DFT results

| Formula | System | Method | Remark | Result |
|---|---|---|---|---|
| a-InGaZnO₄ (cooling rate 3 K/ps) | O atom (bonded to 1 In, 1 Ga and 2 Zn; 1.86 Å from the defect) at interstitial H (charge +1; as a hydroxyl; nearest metals In at 2.6 Å, In at 2.6 Å, In at 2.6 Å, Zn at 2.7 Å and Zn at 3.0 Å) | r2SCAN | such values missed their lab check; a learned potential made the glass | quadrupole coupling C_Q of ¹⁷O 2.26 MHz; field-gradient asymmetry η 0.89 |
| a-In-Ga-O (cation ratio In:Ga = 1:5) | O atom (bonded to 3 Ga; 2.55 Å from the defect) at interstitial H (charge -1; as H on metal; nearest metals Ga at 1.6 Å, Ga at 1.7 Å, Ga at 2.7 Å, Ga at 3.1 Å and Ga at 3.1 Å) | LAK on r2SCAN geometries | such values missed their lab check; a learned potential made the glass; usually not the lowest form at this charge | quadrupole coupling C_Q of ¹⁷O 5.43 MHz |
| amorphous In-Ga-Zn-O (In:Ga:Zn = 3:1:1) | O atom (bonded to 2 In and 1 Ga; to 3 In and 1 Ga without the defect; 3.05 Å from the defect) at an O vacancy (charge +2; the missing O was bonded to 1 In and 2 Ga; nearest metals Ga at 2.1 Å, Ga at 2.2 Å, In at 2.8 Å, In at 3.4 Å and In at 3.5 Å) | HSE06 on r2SCAN geometries | such values missed their lab check; a learned potential made the glass | quadrupole coupling C_Q of ¹⁷O 4.08 MHz |
| a-In-Ga-O (cation ratio In:Ga = 1:2) | O atom (bonded to 1 In and 2 Ga; 2.60 Å from the defect) at an O vacancy holding one H (charge -1; as H on metal; the missing O was bonded to 1 In and 3 Ga; nearest metals Ga at 1.4 Å, Ga at 2.0 Å, Ga at 2.3 Å, In at 3.1 Å and Ga at 3.3 Å) | LAK on r2SCAN geometries | such values missed their lab check; a learned potential made the glass; metals trap two of the electrons, and in HSE06 such forms are almost never as stable as charge +1 | quadrupole coupling C_Q of ¹⁷O 3.99 MHz |
| amorphous In-Ga-Zn-O (In:Ga:Zn = 4:2:3) | O atom (bonded to 4 Ga; to 3 Ga without the defect; 3.86 Å from the defect) at an O vacancy with one H 2.8 Å away (charge -1; as H on metal; the missing O was bonded to 3 In; the metals nearest to the vacant site are In at 1.9 Å, In at 2.0 Å, In at 2.5 Å, In at 3.1 Å and In at 3.2 Å) | HSE06 on r2SCAN geometries | such values missed their lab check; a learned potential made the glass; metals trap two of the electrons, and in HSE06 such forms are almost never as stable as charge +1 | quadrupole coupling C_Q of ¹⁷O -3.01 MHz |
| amorphous In-Zn oxide (In:Zn = 1:3) | O atom (bonded to 2 In and 2 Zn; 3.06 Å from the defect) at an O vacancy (charge +2; the missing O was bonded to 4 Zn; nearest metals Zn at 1.9 Å, Zn at 2.1 Å, Zn at 2.4 Å, Zn at 2.9 Å and Zn at 2.9 Å) | r2SCAN | such values missed their lab check; a learned potential made the glass | quadrupole coupling C_Q of ¹⁷O -1.21 MHz; field-gradient asymmetry η 0.67 |
| a-In-Ga-O (cation ratio In:Ga = 2:1) | O atom (bonded to 2 In and 1 Ga; 3.92 Å from the defect) at an O vacancy holding one H (charge +1; as H on metal; the missing O was bonded to 4 In; nearest metals In at 2.1 Å, In at 2.1 Å, In at 2.4 Å, In at 2.5 Å and Ga at 3.4 Å) | LAK on r2SCAN geometries | such values missed their lab check; a learned potential made the glass | quadrupole coupling C_Q of ¹⁷O 4.94 MHz |
| amorphous In-Ga-Zn oxide (In:Ga:Zn = 5:1:3) | O atom (bonded to 2 In and 2 Zn; to 3 In and 2 Zn without the defect; 3.25 Å from the defect) at interstitial H (charge +1; as a hydroxyl; nearest metals Ga at 2.3 Å, In at 2.5 Å, Ga at 2.8 Å, In at 2.9 Å and Zn at 3.0 Å) | HSE06 on r2SCAN geometries | such values missed their lab check; a learned potential made the glass; includes a lasting rearrangement of the glass; the sign means little, as η is near 1 | quadrupole coupling C_Q of ¹⁷O -1.87 MHz |
| a-Ga-Zn-O (cation ratio Ga:Zn = 1:1) | O atom (bonded to 2 Ga and 1 Zn; 3.21 Å from the defect) at interstitial H (charge -1; as a hydroxyl; nearest metals Ga at 2.4 Å, Ga at 2.6 Å, Zn at 2.7 Å, Ga at 2.8 Å and Ga at 2.8 Å) | r2SCAN | such values missed their lab check; a learned potential made the glass; metals trap two of the electrons | quadrupole coupling C_Q of ¹⁷O 5.82 MHz; field-gradient asymmetry η 0.61 |
| Ga₂O₃ in the amorphous state | O atom (bonded to 3 Ga at 1.84 to 1.99 Å) (the higher in coupling of 2 such), defect-free, quenched sample 8 | r2SCAN with semicore states | such values missed their lab check; a learned potential made the glass | quadrupole coupling C_Q of ¹⁷O 5.90 MHz |
| amorphous In-Ga-Zn oxide (In:Ga:Zn = 2:1:1) | O atom (bonded to 3 In and 1 Ga; 2.70 Å from the defect) at an O vacancy (charge +2; the missing O was bonded to 1 In and 2 Ga; nearest metals Ga at 1.7 Å, Ga at 2.2 Å, In at 2.3 Å, Zn at 3.1 Å and In at 3.3 Å) | HSE06 on r2SCAN geometries | such values missed their lab check; a learned potential made the glass; includes a lasting rearrangement of the glass | quadrupole coupling C_Q of ¹⁷O 4.30 MHz |
| amorphous In-Ga-Zn-O (In:Ga:Zn = 2:1:2) | O atom (bonded to 2 In and 1 Zn; 3.40 Å from the defect) at an O vacancy with one H 3.5 Å away (charge -1; as H on metal; the missing O was bonded to 1 In, 1 Ga and 1 Zn; the metals nearest to the vacant site are Zn at 1.7 Å, In at 1.9 Å, In at 2.4 Å, Zn at 3.3 Å and In at 3.4 Å) | LAK on r2SCAN geometries | such values missed their lab check; a learned potential made the glass; it may ionize in a larger cell; metals trap two of the electrons, and in HSE06 such forms are almost never as stable as charge +1 | quadrupole coupling C_Q of ¹⁷O 4.94 MHz |
| amorphous In-Ga oxide (In:Ga = 1:1) | O atom (bonded to 1 In and 2 Ga; 3.35 Å from the defect) at an O vacancy (charge +2; the missing O was bonded to 1 In and 2 Ga; nearest metals Ga at 1.7 Å, Ga at 1.8 Å, In at 2.1 Å, Ga at 2.9 Å and Ga at 3.2 Å) | HSE06 on r2SCAN geometries | such values missed their lab check; a learned potential made the glass; includes a lasting rearrangement of the glass | quadrupole coupling C_Q of ¹⁷O 5.96 MHz |
| amorphous In-Ga-Zn-O (In:Ga:Zn = 10:1:1) | O atom (bonded to 3 In; 3.97 Å from the defect) at interstitial H (charge +1; as a hydroxyl; nearest metals In at 2.5 Å, In at 2.6 Å, In at 2.6 Å, In at 2.8 Å and In at 3.1 Å) | LAK on r2SCAN geometries | such values missed their lab check; a learned potential made the glass; includes a lasting rearrangement of the glass | quadrupole coupling C_Q of ¹⁷O 4.67 MHz |
| a-In-Zn-O (cation ratio In:Zn = 1:5) | O atom (bonded to 1 In and 3 Zn; 3.51 Å from the defect) at an O vacancy holding one H (charge +1; as H on metal; the missing O was bonded to 2 In and 1 Zn; nearest metals Zn at 2.0 Å, In at 2.1 Å, In at 2.5 Å, Zn at 2.8 Å and Zn at 3.2 Å) | r2SCAN | such values missed their lab check; a learned potential made the glass | quadrupole coupling C_Q of ¹⁷O -2.34 MHz; field-gradient asymmetry η 0.10 |
| amorphous In-Ga-Zn oxide (In:Ga:Zn = 3:2:1) | O atom (bonded to 1 In and 2 Ga; 2.71 Å from the defect) at an O vacancy with one H 2.3 Å away (charge -1; as H on metal; the missing O was bonded to 2 In and 2 Ga; the metals nearest to the vacant site are In at 1.8 Å, Ga at 2.2 Å, In at 2.4 Å, Ga at 2.4 Å and In at 2.8 Å) | LAK on r2SCAN geometries | such values missed their lab check; a learned potential made the glass; metals trap two of the electrons, and in HSE06 such forms are almost never as stable as charge +1 | quadrupole coupling C_Q of ¹⁷O 5.00 MHz |
| a-Ga-Zn-O (cation ratio Ga:Zn = 1:5) | O atom (bonded to 3 Zn at 1.89 to 1.91 Å), defect-free, quenched sample 3 | LAK on r2SCAN geometries | such values missed their lab check; a learned potential made the glass | quadrupole coupling C_Q of ¹⁷O 4.29 MHz |
| a-Ga-Zn-O (cation ratio Ga:Zn = 5:1) | O atom (bonded to 3 Ga; 2.50 Å from the defect) at an O vacancy with one H 2.1 Å away (charge -1; as H on metal; the missing O was bonded to 3 Ga; the metals nearest to the vacant site are Ga at 1.5 Å, Ga at 1.6 Å, Ga at 2.1 Å, Ga at 3.2 Å and Zn at 3.3 Å) | LAK on r2SCAN geometries | such values missed their lab check; a learned potential made the glass; metals trap two of the electrons | quadrupole coupling C_Q of ¹⁷O 4.96 MHz |
| amorphous In-Ga-Zn-O (In:Ga:Zn = 5:1:6) | O atom (bonded to 1 In and 3 Zn; 3.89 Å from the defect) at interstitial H (charge +1; as a hydroxyl; nearest metals Zn at 2.5 Å, Zn at 2.5 Å, Zn at 2.5 Å, Zn at 2.6 Å and Zn at 2.8 Å) | r2SCAN | such values missed their lab check; a learned potential made the glass; includes a lasting rearrangement of the glass | quadrupole coupling C_Q of ¹⁷O -2.56 MHz; field-gradient asymmetry η 0.84 |
| a-In-Ga-O (cation ratio In:Ga = 3:1) | O atom (bonded to 2 In and 2 Ga at 1.84 to 2.31 Å), defect-free, quenched sample 6 | r2SCAN with semicore states | such values missed their lab check; a learned potential made the glass | quadrupole coupling C_Q of ¹⁷O -2.13 MHz |
| amorphous In-Ga-Zn-O (In:Ga:Zn = 2:1:3) | O atom (bonded to 2 In and 2 Zn; 3.94 Å from the defect) at an O vacancy holding two H (charge +2; as one H on metal and a hydroxyl; the missing O was bonded to 4 In; nearest metals In at 2.2 Å, In at 2.2 Å, In at 2.5 Å, Zn at 3.0 Å and In at 3.1 Å) | r2SCAN | such values missed their lab check; a learned potential made the glass; includes a lasting rearrangement of the glass | quadrupole coupling C_Q of ¹⁷O 1.97 MHz; field-gradient asymmetry η 0.58 |
| amorphous In-Ga-Zn-O (In:Ga:Zn = 1:3:2) | O atom (bonded to 1 In, 2 Ga and 1 Zn; 3.99 Å from the defect) at interstitial H (charge +1; as a hydroxyl; nearest metals Zn at 2.2 Å, Zn at 2.4 Å, In at 2.6 Å, Zn at 2.6 Å and Ga at 2.9 Å) | HSE06 on r2SCAN geometries | such values missed their lab check; a learned potential made the glass; the sign means little, as η is near 1 | quadrupole coupling C_Q of ¹⁷O 2.14 MHz |
| amorphous In-Ga-Zn-O (In:Ga:Zn = 1:2:1) | O atom (bonded to 1 In and 2 Ga; 3.56 Å from the defect) at interstitial H (charge -1; as a hydroxyl; nearest metals Ga at 2.3 Å, Ga at 2.4 Å, In at 2.5 Å, Ga at 2.6 Å and In at 2.9 Å) | r2SCAN | such values missed their lab check; a learned potential made the glass; metals trap two of the electrons, and in HSE06 such forms are almost never as stable as charge +1; includes a lasting rearrangement of the glass | quadrupole coupling C_Q of ¹⁷O 5.91 MHz; field-gradient asymmetry η 0.13 |
| In₂O₃ in the amorphous state | O atom (bonded to 4 In at 2.05 to 2.57 Å), defect-free, quenched sample 6 | r2SCAN with semicore states | such values missed their lab check; a learned potential made the glass | quadrupole coupling C_Q of ¹⁷O 3.07 MHz |